Computed values

- Cu6SnGe (space group Pmm2): DFT-r2SCAN plasma frequency 6.81 eV, root-mean-square Fermi velocity 9.60 ×10⁵ m/s, ρλ 10.5 ×10⁻¹⁶ Ω m², ωp,min 6.38 eV, maximum plasma frequency 7.56 eV, resistivity × MFP along the best axis 9.08 ×10⁻¹⁶ Ω m²